Formula  Space group  Case  Theory  Remark  Result
zinc-blende GaAs  F-43m  Be on Ga's site next to Ga on As's site, charge -1, atom: Be with 3 As at 2.21 Å, part of the defect  r2SCAN ΔSCF  such values missed their lab check, which had only other elements; one k-point can split like atoms by about 0.3 eV  Be 1s core-level shift with respect to Be_Ga in the -1 charge state 0.49 eV
AlAs  -  complex formed by a Be atom occupying an Al lattice site and interstitial H, charge 0, atom: Be with 3 As at 2.23 Å, part of the defect  HSE06 ΔSCF on r2SCAN geometries  such values missed their lab check, which had only other elements; one k-point can split like atoms by about 0.3 eV  Be 1s core-level shift with respect to Be_Al in the -1 charge state 0.81 eV